Calculated properties

According to r²SCAN, Ga2Pd (Fm-3m) has a magnetization M of 0.00 μB/atom.
At the r²SCAN level, B2CoFe5 (Amm2) shows a magnetization M of 1.83 μB/atom.